Simulation summary

[rev-vdW-DF2] HCl adsorbed on Si-terminated ZrSi2(021) (axes c < a < b) (remark: some starts fell apart, so it may be short-lived): d(Cl_ads–Zr_surf), shortest = 2.88 Å, Cl–H bond length in the adsorbate = 1.31 Å